Simulation summary

Within MACE-MPA-0 (machine-learned potential), a neutral vacant Sr site in LaO6RuSr2 in R-3 (30-atom supercell, elemental reference states) (remark: not the ground state) is found to have a defect formation energy of 5.77 eV. A neutral Hf-on-Zr antisite defect in ordered Hf0.5Zr0.5O2 in P-4m2 (48-atom supercell, elemental reference states) was studied in DFT (LDA) (remark: doubtful: it includes the strain energy of another functional's geometry), where its defect formation energy equals 0.04 eV. Within MACE-MPA-0+D3(BJ) (machine-learned potential), a neutral B vacancy in KBBF (KBe2BO3F2) in R32 (36-atom cell, from the pure elements) is found to have a defect formation energy of 10.78 eV. Within DFT (LDA), a neutral Hf-on-Si antisite defect in C2HfSi in R3m (biaxial ε_∥ = +2.25%, (0001) plane in the ordered lattice's basis, cell size 28 atoms, μ_i at pure-element values) (remark: doubtful: it includes the strain energy of another functional's geometry) is found to have a defect formation energy of -1.23 eV. The neutral Al self-interstitial in AlAs6Ga5 in P3m1 (36-atom supercell, elemental reference states) was studied in DFT-PBEsol (remark: doubtful), where its defect formation energy equals 1.69 eV. A neutral P-on-Ga antisite defect in ordered Ga0.5Al0.5P in Pmn2_1 (referenced to the elemental phases, 32 atoms per supercell, biaxial ε_∥ = +1.5% in (001)) was studied in MACE-MPA-0+D3(BJ) (machine-learned potential), where its defect formation energy equals 2.31 eV. Within RPBE, a neutral In-on-Al antisite defect (site 2 of 2) in ordered In0.25Al0.75P in I-42m (32-atom supercell, elemental reference states) (remark: doubtful: it includes the strain energy of another functional's geometry) is found to have a defect formation energy of 1.31 eV. The neutral N self-interstitial in B1 InN (32-atom supercell, N-rich conditions) was studied in DFT-PBEsol, where its defect formation energy equals 2.62 eV. A neutral vacant Sr site in tetragonal MoNiO6Sr2 (40-atom supercell, elemental reference states) was studied in DFT-PBE (remark: doubtful: it includes the strain energy of another functional's geometry), where its defect formation energy equals 6.73 eV. Within WC, a neutral O vacancy (next to 1 Mg and 2 Mo) in Mg2Mo3O8 in P63mc (26-atom cell, from the pure elements) (remark: doubtful: it includes the strain energy of another functional's geometry) is found to have a defect formation energy of 5.16 eV. A neutral As-on-Ga antisite defect (next to 1 As and 3 Sb) in Al3AsGa3Sb5 in P1 (24-atom supercell, elemental reference states) was studied in DFT-PBEsol (remark: doubtful: it includes the strain energy of another functional's geometry), where its defect formation energy equals 1.50 eV. The neutral Te self-interstitial in ordered Mg0.5Cd0.5Te in P-4m2 (32-atom supercell, elemental reference states) was studied in DFT-r2SCAN, where its defect formation energy equals 1.67 eV.